CH3I adsorbed on Si-terminated NiSi2(111) / optB88-vdW//rev-vdW-DF2 (remark: the same calculation in rev-vdW-DF2 missed its lab check) / adsorption energy, with more negative values meaning stronger binding: -0.43 eV / energy of formation from CH4(g), HI(g) and H2(g): 0.20 eV
Si0.5Ge0.5(100)-(2×1) slab with every dimer atom bonded to a single H, etch step (*Si)2(*SiH)GeH + H2O(g) → (*Si)(*SiH)GeH(OH) + *SiH (H2O breaking the Ge-Si back bond), initial bond lengths at one Ge site: Ge–H 1.54 Å, Ge–Si 2.40, 2.41, 2.44 Å, cell area 1.22 nm² / HSE06-D3(BJ)//r2SCAN+rVV10 (remark: r2SCAN+rVV10 missed its lab check on barriers; one random arrangement of the alloy) / intrinsic barrier from the adsorbed state: 1.87 eV / ETS relative to the separated reactants: 1.65 eV / barrier height for the reverse reaction: 0.87 eV / overall energy barrier (largest energy rise from any state to any later state): 1.87 eV
bare (0001)-oriented ruthenium surface, O atom (in C3NiO3; bonded to C; O-C 1.14 Å) of the adsorbed product of the step Ni(CO)4 → Ni(CO)3* + CO*, adsorbed at a surface density of 0.99 × 10¹⁴ per cm² / RPBE ΔSCF on r2SCAN+rVV10 geometries (remark: not checked against measurements; the product may have lower forms) / O 1s core-level shift (CLS) from O bound to C in gas-phase Ni(CO)4 after conversion to the vacuum scale by adding the adsorbate-free surface's work function: -2.91 eV
the gas-phase reaction Ti(OEt)4 → TiH(OEt)3 + MeCHO / CCSD(T)//PBE0-D3(BJ) (remark: not checked against measurements; the saddle lies below the separated products) / enthalpy of activation at 298 K (one step): 205.7 kJ mol⁻¹
bare m-HfO2(-111) surface, N atom (bonded to 2 C and Hf; one of 2 alike) of intact adsorbed Hf(NEtMe)4, adsorbed at a surface density of 0.76 × 10¹⁴ per cm² / HSE06 ΔSCF on r2SCAN+rVV10 geometries (remark: its lab check passed, but had no case like this) / EB(N 1s) (adsorbate-free surface E_vac = 0, calibrated to one experimental line): 402.26 eV
N segregants at the asymmetric 52.2° Σ75 (3 -4 0)/(2 -11 10) grain boundary in fcc Rh, putative ground state, 3.69 solutes/nm² / PBEsol + Landauer transport (remark: the same calculation in r2SCAN missed its lab check on pure metals' clean boundaries; the solute changed the boundary's structure; a lower structure may exist) / solute contribution to the specific grain boundary resistance: 0.089 fΩ m² / Sharvin-corrected specific resistance: 0.512 fΩ m² / mean reflection coefficient for electrons arriving from the (3 -4 0) grain: 54.5 % / mean reflection coefficient for electrons arriving from the (2 -11 10) grain: 54.0 % / Landauer conductance per unit area: 1.059 ×10¹⁵ S/m²
Mo (110), bare, reaction HexSH → C6H13* + S* + H* (in which further bonds part too; HexSH = hexanethiol), 1.12 nm² surface unit cell / optB88-vdW//r2SCAN+rVV10 (remark: r2SCAN+rVV10 missed its lab check on barriers; crowded by its periodic images) / transition-state energy relative to the adsorbed state: 0.80 eV / apparent activation energy relative to the separated reactants: -1.27 eV
gaseous TaHCl⁺, triplet, cation of: chlorohydridotantalum / ωB97X-D3(BJ) / ZPE: 0.184 eV
amorphous Al2O3 with 7.2 OH/nm², reaction O-H* + MoO2Cl2 → O-MoO2Cl* + HCl at a full inhibitor layer of acetylacetone (enol) (bound by Hacac + OH* → C5H7O2* + H2O; 3.6 per nm²), less one molecule per cell,, 1.11 nm² surface unit cell / HSE06-D3(BJ)//r2SCAN+rVV10 (remark: not checked against measurements; one patch of a glass that a learned potential made; the slab has a lower form; the top may be a constrained point on the way into the layer) / apparent activation energy relative to the separated reactants: -0.22 eV
amorphous InGaZnO4, O atom (neighbours Ga at 1.81 Å (which has 4 O), Ga at 1.86 Å (4 O), In at 2.23 Å (6 O); 2.62 Å from the defect) at an O vacancy (charge +2; the missing O was bonded to 1 In, 1 Ga and 2 Zn; nearest metals Zn at 1.9 Å, Ga at 2.1 Å, Zn at 2.5 Å, In at 3.0 Å and Ga at 3.1 Å), 1 eV line broadening, absolute energy scale set by the measured peak of ZnO / LAK with a full core hole on r2SCAN geometries (remark: not checked against measurements; a learned potential made the glass) / O K-edge absorption cross section at the 1st of 2 peaks: 1.10 Mb / peak absorption cross section at the oxygen K edge (2nd peak out of 2): 0.51 Mb
amorphous In-Ga-Zn-O (In:Ga:Zn = 10:1:1), In atom (bonded to 5 O; 3.82 Å from the defect) at an O vacancy (charge +2; the missing O was bonded to 3 In; nearest metals In at 1.9 Å, In at 2.2 Å, In at 2.6 Å, In at 3.5 Å and In at 3.7 Å) / r²SCAN (remark: such values missed their lab check, which had only other elements; a learned potential made the glass; the structure isn't a minimum in HSE06; includes a lasting rearrangement of the glass) / ¹¹⁵In C_Q: -218 MHz / quadrupolar asymmetry parameter ηQ: 0.72
gas-phase dissociative electron attachment e⁻ + SiMe2 → SiMe⁻ + CH3 / ωB97M-V//ωB97X-D3(BJ) (remark: not checked against measurements) / thermodynamic threshold energy at 0 K: 2.52 eV
hydroxylated α-cristobalite SiO2(101) (single silanols, 4.9 OH/nm²), reaction O-Si(OEt)3* + H → O-Si(OEt)2(OCHMe)* + H2 (hydrogen abstraction by a radical; following O-H* + Si(OEt)4 → O-Si(OEt)3* + EtOH; the grafted Si is bonded to one O of the surface), 1.63 nm² surface cell / r2SCAN+rVV10 / H-H distance at the transition state (a bond that the reaction forms): 0.99 Å / saddle-point distance R(C···H) of the bond broken in the reaction: 1.30 angstrom / lower bound on the imaginary frequency of the transition state: 1097 cm⁻¹
loss of neutral SH on electron ionization of gas-phase Ti(SH) to leave Ti⁺ and 2 free electrons / CCSD(T)//ωB97X-D3(BJ) (remark: not checked against measurements) / thermodynamic threshold energy at 0 K: 10.08 eV
A15 Mo3Ir, structure optimized with r2SCAN / HSE (remark: the lattice has imaginary phonons at 295 K in one or more functionals) / ρ₀λ product (constant mean free path approximation): 10.5 ×10⁻¹⁶ Ω m²
NiAl (CsCl structure) Σ3 (112)[1-10] STGB containing Zn substituted for Al, solute concentration per unit boundary area: 1.24 nm⁻² / r²SCAN / closest Zn-Ni approach: 2.46 angstrom / closest Zn-Al approach: 2.54 angstrom / change in grain boundary normal expansion with respect to the clean boundary: -0.01 angstrom